Simulation summary

When monoclinic praseodymium orthotantalate [#14] is calculated with DFT-r2SCAN, the elongation of the equilibrium shape is 1.16, the flatness of the equilibrium shape is 1.07, the share of the equilibrium shape on its main form of face is 38 %, the mean surface energy of the equilibrium shape is 1.06 J/m², the formation energy of a 5 nm particle is -3.341 eV per atom and the sphericity of the equilibrium shape is 0.90.
We ran r2SCAN+rVV10 on hexagonal Na2Ba4C12H7 [#187] and found that its elongation of the equilibrium shape is 1, its flatness of the equilibrium shape is 3.75, its share of the equilibrium shape on its main form of face is 60 %, its mean surface energy of the equilibrium shape is 0.75 J/m², its formation energy of a 5 nm particle is -0.168 eV per atom and its sphericity of the equilibrium shape is 0.71.
We ran DFT-r2SCAN on hexagonal Cd2Ti4N3 [#187] and found that its elongation of the equilibrium shape is 1, its flatness of the equilibrium shape is 2.25, its share of the equilibrium shape on its main form of face is 54 %, its mean surface energy of the equilibrium shape is 1.11 J/m², its formation energy of a 5 nm particle is -1.230 eV per atom and its sphericity of the equilibrium shape is 0.78.
When orthorhombic Ba3Sb2O [#55] is calculated with r2SCAN+rVV10, the elongation of the equilibrium shape is 1.04, the flatness of the equilibrium shape is 1.13, the mean surface energy of the equilibrium shape is 0.68 J/m², the formation energy of a 5 nm particle is -1.608 eV per atom and the sphericity of the equilibrium shape is 0.95.
When tetragonal AlTi36N40 [#81] is calculated with DFT-r2SCAN, the elongation of the equilibrium shape is 1, the flatness of the equilibrium shape is 1.1, the share of the equilibrium shape on its main form of face is 53 %, the mean surface energy of the equilibrium shape is 1.46 J/m², the formation energy of a 5 nm particle is -1.752 eV per atom and the sphericity of the equilibrium shape is 0.82.
When tetragonal CsCa3SiAs [#129] is calculated with DFT-r2SCAN, the elongation of the equilibrium shape is 1, the flatness of the equilibrium shape is 3.78, the share of the equilibrium shape on its main form of face is 57 %, the mean surface energy of the equilibrium shape is 0.29 J/m², the formation energy of a 5 nm particle is -0.692 eV per atom and the sphericity of the equilibrium shape is 0.70.
We ran DFT-r2SCAN on Co6GaB2 [Immm] and found that its elongation of the equilibrium shape is 1.01, its flatness of the equilibrium shape is 1.01, its mean surface energy of the equilibrium shape is 2.15 J/m², its formation energy of a 5 nm particle is 0.067 eV per atom and its sphericity of the equilibrium shape is 0.96.
When tetragonal Mg2ZrIn4 [#139] is calculated with r2SCAN+rVV10 (remark: with most of the surface rearranged), the elongation of the equilibrium shape is 1.01, the flatness of the equilibrium shape is 1, the share of the equilibrium shape on its main form of face is 46 %, the mean surface energy of the equilibrium shape is 1.10 J/m², the formation energy of a 5 nm particle is -0.058 eV per atom and the sphericity of the equilibrium shape is 0.96.